First-principles data

formula; symmetry; system; theory; result
tungsten vanadium nitride WVN₂; P3m1, No. 156; applied [11̄00]–[112̄0] shear of +3.6%; DFT-LDA; "⟨dNN⟩ 1.872 angstrom; minimum first-shell coordination distance d_min of W 1.956 angstrom; longest W–X distance (X = first-shell neighbor) 2.079 angstrom"
strontium titanium tin oxide Sr₂TiSnO₆; P4/mmm, No. 123; at the lattice parameters of Ba₂TiSnO₆; DFT (PBEsol); "⟨dNN⟩ 2.171 angstrom; mean distance d_avg of the 12 nearest atoms from the Sr site 2.871 angstrom"